Simulation summary

## diamond (C), substitutional Au, charge +2, spin 1/2, about C3v symmetry, nucleus: C with 4 C at 1.52 to 1.54 Å, 3.64 Å from the atom with the most spin, mean of 3 alike
HSE06 hybrid DFT results
isotropic ¹³C hyperfine coupling a: 7.58 MHz
axial ¹³C hyperfine coupling b (A∥ = a + 2b): 1.55 MHz
net spin on the atom (in its Voronoi cell): 0.010 electrons
net s spin on the atom (in its PAW sphere): 0.001 electrons
net p spin on the atom (in its PAW sphere): 0.006 electrons

## (110) face of alpha-PdCl2, reaction Pd(PMe3)* + PMe3(g) → Pd(PMe3)2* at a top Pd atom (originally bonded to 4 Cl), 1.55 nm² cell
rev-vdW-DF2//r2SCAN+rVV10 results
remark: not checked against measurements; a state may be metastable
reaction energy of the ligand's uptake: -1.53 eV

## Ni(PF3) on Al-terminated Ni2Al3(10-11)
optB88-vdW//rev-vdW-DF2 results
remark: the same calculation in rev-vdW-DF2 missed its lab check
formation energy (against Ni(s), HF(g), PH3(g) and H2(g)): -3.30 eV

## Si-C bond cleavage of the SiF3-CH2F cluster by F⁻ in aqueous solution (pristine or plasma-exposed low-k film model), 3 further explicit waters, etchant at 1 mol/L, associative path
DLPNO-CCSD(T)/CBS//B3LYP-D4 plus ωB97M-V/SMD solvation results
remark: this method missed its lab check; the change with temperature is unreliable
log10 of the Eyring rate per bond in s⁻¹ (80 °C, 1 mol/L of etchant): -6.4